Computed values

Within LAK on r2SCAN geometries, a Zn atom (neighbours O at 1.91, 1.96, 2.00 and 2.29 Å; nearest metal Zn at 2.97 Å; 1.93 Å from the defect) at an O vacancy (charge +2; the missing O was bonded to 1 Ga and 2 Zn; nearest metals Zn at 1.9 Å, Zn at 2.0 Å, Ga at 2.2 Å, Zn at 3.3 Å and Ga at 3.5 Å) in InGaZnO4 (amorphous, low density, 5.24 g/cm³) (remark: such values missed their lab check; a learned potential made the glass) is found to have a nuclear quadrupole coupling constant C_Q of ⁶⁷Zn of 22.5 MHz and an EFG tensor asymmetry of 0.26.